Simulation summary

HSE06 predicts that In3GaSb4 (P-43m) (remark: doubtful: it includes the strain energy of another functional's geometry) has an excess enthalpy over a mechanical mixture of F-43m InSb and F-43m GaSb of 11.39 meV per atom.
PBE predicts that InGa3Sb4 (P-43m) has an excess enthalpy over a mechanical mixture of F-43m InSb and F-43m GaSb of 13.02 meV per atom.
PW91 predicts that CuAu-ordered InGaSb2 (remark: doubtful: it includes the strain energy of another functional's geometry) has an excess enthalpy over a mechanical mixture of F-43m InSb and F-43m GaSb of 15.44 meV per atom.